formula; system; theory; remark; highest occupied orbital energy E_HOMO of the reacted slab (vacuum level at zero, any gaseous product desorbed) [eV]; vacuum-referenced LUMO level of the slab after the step and desorption of any gaseous product [eV]
otherwise H-covered Si(110); "reaction AsH2* + H* → AsH* + H2(g) (elimination from an adsorbed fragment; the group's H leaves with the other site's H) at two bonded surface atoms (Ge-AsH2 and Ge-H), 1.25 nm² cell"; r2SCAN+rVV10; "its k-points omit Γ, so the gap may be too wide; the path's product lies well above the lowest"; -5.10; -4.07